Calculated properties

Formula  Symmetry  System  Theory  Remark  Mean radial shift ⟨Δr⟩ of the defect's first neighbours (negative if inward) [Å]  Maximum atomic displacement in the host lattice [Å]
CrFe5Ni6  C2/m  Cr_Fe[0] center (next to 1 Cr, 3 Fe and 8 Ni), 24-atom supercell  DFT-r2SCAN  doubtful  0.018  0.069